Calculated properties

| crystal | space group | theory | result |
|---|---|---|---|
| rhombohedral CaNi$_{3}$(CO$_{3}$)$_{4}$ | No. 155 | r²SCAN+U | conduction-band density-of-states effective mass 5.9 m_0; N$_{C}$ (300 K) 3.6e+20 cm^-3; energy separation to the next conduction band of the same spin 0.02 eV; separation between E$_{c}$↑ and E$_{c}$↓ 0.17 eV; hole effective mass m$_{h}$* 2.7 m_0; m*$_{DOS}$,h 2.1 m_0 |
| monoclinic cesium rubidium copper arsenide Cs$_{3}$RbCu$_{2}$As$_{2}$ | No. 6 | r²SCAN+rVV10 | conduction-band density-of-states effective mass 0.41 m_0; N$_{C}$ (300 K) 6.6e+18 cm^-3; spacing of the two lowest CBs 0.58 eV; hole effective mass m$_{h}$* 1.6 m_0; m*$_{DOS}$,h 1.5 m_0; effective density of states in the valence band at 300 K 4.7e+19 cm^-3 |
| orthorhombic RbInOSe | No. 26 | r²SCAN+rVV10 | conduction-band density-of-states effective mass 0.30 m_0; N$_{C}$ (300 K) 4.2e+18 cm^-3; spacing of the two lowest CBs 1.99 eV; hole effective mass m$_{h}$* 1.6 m_0; m*$_{DOS}$,h 2.4 m_0; effective density of states in the valence band at 300 K 9.3e+19 cm^-3 |
| Tb2Cu(SO4)2(TeO3)2 | P-1 | r2SCAN meta-GGA | conduction-band density-of-states effective mass 19 m_0; N$_{C}$ (300 K) 2.1e+21 cm^-3; energy separation to the next conduction band of the same spin 2.10 eV; m*$_{DOS}$,h 18 m_0; effective density of states in the valence band at 300 K 1.9e+21 cm^-3; spacing between the uppermost valence band and the next one of like spin 0.28 eV |
| triclinic C$_{10}$H$_{13}$AgO$_{2}$S$_{2}$ | No. 2 | r²SCAN+rVV10 | conduction-band density-of-states effective mass 5.7 m_0; N$_{C}$ (300 K) 3.4e+20 cm^-3; spacing of the two lowest CBs 0.05 eV; hole effective mass m$_{h}$* 2.1 m_0; m*$_{DOS}$,h 4.2 m_0; effective density of states in the valence band at 300 K 2.2e+20 cm^-3 |
| monoclinic C$_{20}$H$_{28}$MnNa$_{2}$O$_{26}$ | No. 12 | r²SCAN+U+rVV10 | conduction-band density-of-states effective mass 6.0 m_0; N$_{C}$ (300 K) 3.7e+20 cm^-3; energy separation to the next conduction band of the same spin 0.38 eV; separation between E$_{c}$↑ and E$_{c}$↓ 0.01 eV; m*$_{DOS}$,h 13 m_0; effective density of states in the valence band at 300 K 1.2e+21 cm^-3 |
| C32H34N4O10 | P-1 | r²SCAN+rVV10 | conduction-band density-of-states effective mass 7.7 m_0; N$_{C}$ (300 K) 5.4e+20 cm^-3; spacing of the two lowest CBs 1.28 eV; hole effective mass m$_{h}$* 22 m_0; m*$_{DOS}$,h 13 m_0; effective density of states in the valence band at 300 K 1.1e+21 cm^-3 |
| tetragonal Sr$_{2}$SeF$_{2}$ | No. 139 | r2SCAN meta-GGA | conduction-band density-of-states effective mass 0.66 m_0; N$_{C}$ (300 K) 1.3e+19 cm^-3; spacing of the two lowest CBs 0.47 eV; hole effective mass m$_{h}$* 0.92 m_0; m*$_{DOS}$,h 7.7 m_0; effective density of states in the valence band at 300 K 5.4e+20 cm^-3 |
| tetragonal vanadium cobalt gallium antimonide V$_{2}$Co$_{2}$GaSb | No. 122 | r2SCAN meta-GGA | conduction-band density-of-states effective mass 1.0 m_0; N$_{C}$ (300 K) 2.5e+19 cm^-3; spacing of the two lowest CBs 0.00 eV; hole effective mass m$_{h}$* 1.9 m_0; m*$_{DOS}$,h 4.1 m_0; effective density of states in the valence band at 300 K 2.1e+20 cm^-3 |
| NaH | Fm-3m | r2SCAN meta-GGA | conduction-band density-of-states effective mass 1.5 m_0; N$_{C}$ (300 K) 4.8e+19 cm^-3; hole effective mass m$_{h}$* 1.6 m_0; m*$_{DOS}$,h 6.5 m_0; effective density of states in the valence band at 300 K 4.1e+20 cm^-3 |
| tetragonal Cs$_{3}$SrAg$_{2}$(SCN)$_{7}$ | No. 121 | r2SCAN meta-GGA | conduction-band density-of-states effective mass 3.3 m_0; N$_{C}$ (300 K) 1.5e+20 cm^-3; spacing of the two lowest CBs 0.04 eV; hole effective mass m$_{h}$* 6.4 m_0; m*$_{DOS}$,h 9.0 m_0; effective density of states in the valence band at 300 K 6.7e+20 cm^-3 |
| rhombohedral cesium sodium strontium chloride CsNaSr$_{2}$Cl$_{6}$ | No. 146 | r²SCAN+rVV10 | conduction-band density-of-states effective mass 0.45 m_0; N$_{C}$ (300 K) 7.5e+18 cm^-3; spacing of the two lowest CBs 1.11 eV; hole effective mass m$_{h}$* 5.9 m_0; m*$_{DOS}$,h 13 m_0; effective density of states in the valence band at 300 K 1.1e+21 cm^-3 |